Simulation summary

We ran r2SCAN+rVV10 on Pca2₁ HfO2 with 12.5% Ti on the cation sites ((001) thin film under -2% epitaxial strain, equal biaxial, one Hf28Ti4O64 SQS supercell, single-domain, Cartesian 1 along the longest lattice vector of the polar cell, 3 along +P with fluorite as the zero of polarization) (remark: not checked against measurements) and found that its elastic stiffness constant C44 is 98 GPa, its elastic stiffness constant C55 is 106 GPa and its elastic stiffness constant C66 is 157 GPa. When polar orthorhombic (Pca21) HfO2 with La on 6.25% of the cation sites, Al on 6.25% of the cation sites and compensating vacancies on 3.12% of the O sites (stress-free, one quasi-random Hf28La2Al2O62 cell, single domain, axis 1 the long one and 3 along the polarization as counted from fluorite) is calculated with LDA (remark: not checked against measurements; the polar phase is strongly distorted), the elastic stiffness constant C44 is 64 GPa, the elastic stiffness constant C55 is 59 GPa and the elastic stiffness constant C66 is 84 GPa. We ran PBEsol on Er-doped polar orthorhombic HfO2 (Pca2₁) with Er on 12.5% of cation sites and charge-compensating vacancies on 3.12% of O sites (fully relaxed (zero stress), one Hf28Er4O62 SQS realization, single ferroelectric domain, Voigt axes 1 ∥ long lattice vector and 3 ∥ P counted from fluorite) (remark: not checked against measurements) and found that its elastic stiffness constant C44 is 74 GPa, its elastic stiffness constant C55 is 55 GPa and its elastic stiffness constant C66 is 100 GPa. We ran r2SCAN+rVV10 on polar orthorhombic (Pca21) HfO2 with Sc on 12.5% of the cation sites and compensating vacancies on 3.12% of the O sites ((001) film at +2% biaxial strain, one quasi-random Hf28Sc4O62 cell, single domain, axis 1 the long one and 3 along the polarization as counted from fluorite) (remark: not checked against measurements) and found that its elastic stiffness constant C44 is 79 GPa, its elastic stiffness constant C55 is 62 GPa and its elastic stiffness constant C66 is 96 GPa. We ran r2SCAN+rVV10 on polar orthorhombic (Pca21) ZrO2 with Sc on 3.12% of the cation sites and Ta on 3.12% of the cation sites (stress-free, one quasi-random Zr30ScTaO64 cell, single domain, axis 1 the long one and 3 along the polarization as counted from fluorite) (remark: not checked against measurements) and found that its elastic stiffness constant C44 is 88 GPa, its elastic stiffness constant C55 is 89 GPa and its elastic stiffness constant C66 is 126 GPa. We ran LDA on polar orthorhombic (Pca21) HfO2 with Ti on 18.8% of the cation sites (stress-free, one quasi-random Hf26Ti6O64 cell, single domain, axis 1 the long one and 3 along the polarization as counted from fluorite) (remark: not checked against measurements) and found that its elastic stiffness constant C44 is 88 GPa, its elastic stiffness constant C55 is 89 GPa and its elastic stiffness constant C66 is 136 GPa. We ran r²SCAN on Pca2_1 ZrO2 with 12.5 cat.% Y filling consecutive cation layers one by one along the a axis and compensating V_O on 3.12% of O sites (mechanically free, Zr28Y4O62 cell, monodomain, long axis as 1, polarization as 3, sign of P taken from the fluorite reference) (remark: not checked against measurements; the polar phase is strongly distorted) and found that its elastic stiffness constant C44 is 59 GPa, its elastic stiffness constant C55 is 56 GPa and its elastic stiffness constant C66 is 86 GPa. When Sc-doped polar orthorhombic HfO2 (Pca2₁) with Sc on 6.25% of cation sites and charge-compensating vacancies on 1.56% of O sites ((111) thin film under +2% epitaxial strain, equal biaxial, one Hf30Sc2O63 SQS supercell, single-domain, Cartesian 1 along the longest lattice vector of the polar cell, 3 along +P with fluorite as the zero of polarization) is calculated with r²SCAN (remark: not checked against measurements), the elastic stiffness constant C44 is 81 GPa, the elastic stiffness constant C55 is 58 GPa and the elastic stiffness constant C66 is 104 GPa. When Y-doped polar orthorhombic Hf0.5Zr0.5O2 (Pca2₁) with Y on 12.5% of cation sites and charge-compensating vacancies on 3.12% of O sites ((001) thin film under 0% epitaxial strain, equal biaxial, one Hf14Zr14Y4O62 SQS supercell, single-domain, Cartesian 1 along the longest lattice vector of the polar cell, 3 along +P with fluorite as the zero of polarization) is calculated with LDA (remark: not checked against measurements), the elastic stiffness constant C44 is 72 GPa, the elastic stiffness constant C55 is 69 GPa and the elastic stiffness constant C66 is 99 GPa. When polar orthorhombic (Pca21) Hf0.5Zr0.5O2 with Er on 6.25% of the cation sites and compensating vacancies on 1.56% of the O sites (stress-free, one quasi-random Hf15Zr15Er2O63 cell, single domain, axis 1 the long one and 3 along the polarization as counted from fluorite) is calculated with PBEsol (remark: not checked against measurements), the elastic stiffness constant C44 is 81 GPa, the elastic stiffness constant C55 is 78 GPa and the elastic stiffness constant C66 is 113 GPa. When Y-doped polar orthorhombic Hf0.5Zr0.5O2 (Pca2₁) with Y on 6.25% of cation sites and charge-compensating vacancies on 1.56% of O sites ((111) thin film under -1% epitaxial strain, equal biaxial, one Hf15Zr15Y2O63 SQS supercell, single-domain, Cartesian 1 along the longest lattice vector of the polar cell, 3 along +P with fluorite as the zero of polarization) is calculated with r²SCAN (remark: not checked against measurements), the elastic stiffness constant C44 is 86 GPa, the elastic stiffness constant C55 is 82 GPa and the elastic stiffness constant C66 is 118 GPa. When Pca2₁ ZrO2 with 6.25% Si on the cation sites ((001) thin film under -2% epitaxial strain, equal biaxial, one Zr30Si2O64 SQS supercell, single-domain, Cartesian 1 along the longest lattice vector of the polar cell, 3 along +P with fluorite as the zero of polarization) is calculated with PBEsol (remark: not checked against measurements), the elastic stiffness constant C44 is 75 GPa, the elastic stiffness constant C55 is 58 GPa and the elastic stiffness constant C66 is 107 GPa. When Ba-doped polar orthorhombic ZrO2 (Pca2₁) with Ba on 3.12% of cation sites and charge-compensating vacancies on 1.56% of O sites ((001) thin film under 0% epitaxial strain, equal biaxial, one Zr31BaO63 SQS supercell, single-domain, Cartesian 1 along the longest lattice vector of the polar cell, 3 along +P with fluorite as the zero of polarization) is calculated with LDA (remark: not checked against measurements), the elastic stiffness constant C44 is 84 GPa, the elastic stiffness constant C55 is 86 GPa and the elastic stiffness constant C66 is 116 GPa. When Sb-doped polar orthorhombic Hf0.5Zr0.5O2 (Pca2₁) with Sb on 12.5% of cation sites and charge-compensating vacancies on 3.12% of O sites (fully relaxed (zero stress), one Hf14Zr14Sb4O62 SQS realization, single ferroelectric domain, Voigt axes 1 ∥ long lattice vector and 3 ∥ P counted from fluorite) is calculated with HSE06 (remark: not checked against measurements), the elastic stiffness constant C44 is 75 GPa, the elastic stiffness constant C55 is 38 GPa and the elastic stiffness constant C66 is 89 GPa. We ran PBEsol on polar orthorhombic (Pca21) Hf0.5Zr0.5O2 with Lu on 6.25% of the cation sites and compensating vacancies on 1.56% of the O sites ((001) film at +2% biaxial strain, one quasi-random Hf15Zr15Lu2O63 cell, single domain, axis 1 the long one and 3 along the polarization as counted from fluorite) (remark: not checked against measurements) and found that its elastic stiffness constant C44 is 77 GPa, its elastic stiffness constant C55 is 63 GPa and its elastic stiffness constant C66 is 94 GPa. We ran PBEsol on polar orthorhombic (Pca21) ZrO2 with Zn on 3.12% of the cation sites and W on 3.12% of the cation sites (stress-free, one quasi-random Zr30ZnWO64 cell, single domain, axis 1 the long one and 3 along the polarization as counted from fluorite) (remark: not checked against measurements) and found that its elastic stiffness constant C44 is 77 GPa, its elastic stiffness constant C55 is 78 GPa and its elastic stiffness constant C66 is 106 GPa. We ran HSE06 on Y-doped polar orthorhombic Hf0.25Zr0.75O2 (Pca2₁) with Y on 12.5% of cation sites and charge-compensating vacancies on 3.12% of O sites (fully relaxed (zero stress), one Zr21Hf7Y4O62 SQS realization, single ferroelectric domain, Voigt axes 1 ∥ long lattice vector and 3 ∥ P counted from fluorite) (remark: not checked against measurements; a more distorted form of the stress-free polar phase is lower) and found that its elastic stiffness constant C44 is 65 GPa, its elastic stiffness constant C55 is 61 GPa and its elastic stiffness constant C66 is 97 GPa. We ran LDA on polar orthorhombic (Pca21) Hf0.5Zr0.5O2 with Ge on 6.25% of the cation sites ((111) film at +1% biaxial strain, one quasi-random Hf15Zr15Ge2O64 cell, single domain, axis 1 the long one and 3 along the polarization as counted from fluorite) (remark: not checked against measurements) and found that its elastic stiffness constant C44 is 84 GPa, its elastic stiffness constant C55 is 70 GPa and its elastic stiffness constant C66 is 112 GPa. When polar orthorhombic (Pca21) ZrO2 with La on 6.25% of the cation sites and compensating vacancies on 1.56% of the O sites ((001) film at -1% biaxial strain, one quasi-random Zr30La2O63 cell, single domain, axis 1 the long one and 3 along the polarization as counted from fluorite) is calculated with r2SCAN+rVV10 (remark: not checked against measurements), the elastic stiffness constant C44 is 83 GPa, the elastic stiffness constant C55 is 82 GPa and the elastic stiffness constant C66 is 116 GPa. We ran PBEsol on Hf0.5Zr0.5O2 (polar orthorhombic, No. 29) doped with Ga and Ta on 12.5% and 12.5% of the cation sites respectively (fully relaxed (zero stress), one Hf12Zr12Ga4Ta4O64 SQS realization, single ferroelectric domain, Voigt axes 1 ∥ long lattice vector and 3 ∥ P counted from fluorite) (remark: not checked against measurements) and found that its elastic stiffness constant C44 is 71 GPa, its elastic stiffness constant C55 is 64 GPa and its elastic stiffness constant C66 is 99 GPa. We ran LDA on polar orthorhombic (Pca21) Hf0.5Zr0.5O2 with Ce on 12.5% of the cation sites ((111) film at +2% biaxial strain, one quasi-random Hf14Zr14Ce4O64 cell, single domain, axis 1 the long one and 3 along the polarization as counted from fluorite) (remark: not checked against measurements) and found that its elastic stiffness constant C44 is 78 GPa, its elastic stiffness constant C55 is 69 GPa and its elastic stiffness constant C66 is 103 GPa. When Fe-doped polar orthorhombic Hf0.5Zr0.5O2 (Pca2₁) with Fe on 6.25% of cation sites and charge-compensating vacancies on 1.56% of O sites (fully relaxed (zero stress), one Hf15Zr15Fe2O63 SQS realization, single ferroelectric domain, Voigt axes 1 ∥ long lattice vector and 3 ∥ P counted from fluorite) is calculated with r2SCAN+rVV10 (remark: not checked against measurements), the elastic stiffness constant C44 is 80 GPa, the elastic stiffness constant C55 is 76 GPa and the elastic stiffness constant C66 is 117 GPa. When Pca2₁ Hf0.5Zr0.5O2 with 3.12% C on the cation sites (fully relaxed (zero stress), one Zr16Hf15CO64 SQS realization, single ferroelectric domain, Voigt axes 1 ∥ long lattice vector and 3 ∥ P counted from fluorite) is calculated with HSE06 (remark: not checked against measurements), the elastic stiffness constant C44 is 85 GPa, the elastic stiffness constant C55 is 79 GPa and the elastic stiffness constant C66 is 116 GPa. When polar orthorhombic (Pca21) ZrO2 with C on 3.12% of the cation sites (stress-free, one quasi-random Zr31CO64 cell, single domain, axis 1 the long one and 3 along the polarization as counted from fluorite) is calculated with HSE06 (remark: not checked against measurements), the elastic stiffness constant C44 is 81 GPa, the elastic stiffness constant C55 is 75 GPa and the elastic stiffness constant C66 is 110 GPa. When Ca-doped polar orthorhombic HfO2 (Pca2₁) with Ca on 6.25% of cation sites and charge-compensating vacancies on 3.12% of O sites ((111) thin film under 0% epitaxial strain, equal biaxial, one Hf30Ca2O62 SQS supercell, single-domain, Cartesian 1 along the longest lattice vector of the polar cell, 3 along +P with fluorite as the zero of polarization) is calculated with r²SCAN (remark: not checked against measurements), the elastic stiffness constant C44 is 88 GPa, the elastic stiffness constant C55 is 77 GPa and the elastic stiffness constant C66 is 111 GPa. We ran r2SCAN+rVV10 on Pca2₁ ZrO2 with 25% Ce on the cation sites (fully relaxed (zero stress), one Zr24Ce8O64 SQS realization, single ferroelectric domain, Voigt axes 1 ∥ long lattice vector and 3 ∥ P counted from fluorite) (remark: not checked against measurements; the polar phase is strongly distorted) and found that its elastic stiffness constant C44 is 70 GPa, its elastic stiffness constant C55 is 62 GPa and its elastic stiffness constant C66 is 89 GPa. When ZrO2:Sr (Pca2₁, Sr on 6.25% of cation sites, 3.12% of O sites vacant for charge balance), dopants filling adjacent (010) cation planes in turn (mechanically free, Zr30Sr2O62 cell, monodomain, long axis as 1, polarization as 3, sign of P taken from the fluorite reference) is calculated with r2SCAN+rVV10 (remark: not checked against measurements), the elastic stiffness constant C44 is 82 GPa, the elastic stiffness constant C55 is 70 GPa and the elastic stiffness constant C66 is 100 GPa. When Sc-doped polar orthorhombic ZrO2 (Pca2₁) with Sc on 6.25% of cation sites and charge-compensating vacancies on 1.56% of O sites ((001) thin film under +1% epitaxial strain, equal biaxial, one Zr30Sc2O63 SQS supercell, single-domain, Cartesian 1 along the longest lattice vector of the polar cell, 3 along +P with fluorite as the zero of polarization) is calculated with r2SCAN+rVV10 (remark: not checked against measurements), the elastic stiffness constant C44 is 79 GPa, the elastic stiffness constant C55 is 74 GPa and the elastic stiffness constant C66 is 105 GPa. When ZrO2:(Sc,F) in the polar Pca2₁ phase, 3.12% cation-site Sc and 1.56% anion-site F (fully relaxed (zero stress), one Zr31ScO63F SQS realization, single ferroelectric domain, Voigt axes 1 ∥ long lattice vector and 3 ∥ P counted from fluorite) is calculated with r2SCAN+rVV10 (remark: not checked against measurements), the elastic stiffness constant C44 is 87 GPa, the elastic stiffness constant C55 is 89 GPa and the elastic stiffness constant C66 is 125 GPa. When Er-doped polar orthorhombic HfO2 (Pca2₁) with Er on 6.25% of cation sites and charge-compensating vacancies on 1.56% of O sites ((001) thin film under 0% epitaxial strain, equal biaxial, one Hf30Er2O63 SQS supercell, single-domain, Cartesian 1 along the longest lattice vector of the polar cell, 3 along +P with fluorite as the zero of polarization) is calculated with r²SCAN (remark: not checked against measurements), the elastic stiffness constant C44 is 90 GPa, the elastic stiffness constant C55 is 82 GPa and the elastic stiffness constant C66 is 121 GPa. When polar orthorhombic (Pca21) ZrO2 with La on 6.25% of the cation sites and W on 3.12% of the cation sites (stress-free, one quasi-random Zr29La2WO64 cell, single domain, axis 1 the long one and 3 along the polarization as counted from fluorite) is calculated with r²SCAN (remark: not checked against measurements), the elastic stiffness constant C44 is 77 GPa, the elastic stiffness constant C55 is 64 GPa and the elastic stiffness constant C66 is 96 GPa. We ran r²SCAN on Pca2₁ Hf0.5Zr0.5O2 with 6.25% Si on the cation sites ((001) thin film under -2% epitaxial strain, equal biaxial, one Hf15Zr15Si2O64 SQS supercell, single-domain, Cartesian 1 along the longest lattice vector of the polar cell, 3 along +P with fluorite as the zero of polarization) (remark: not checked against measurements) and found that its elastic stiffness constant C44 is 80 GPa, its elastic stiffness constant C55 is 42 GPa and its elastic stiffness constant C66 is 110 GPa.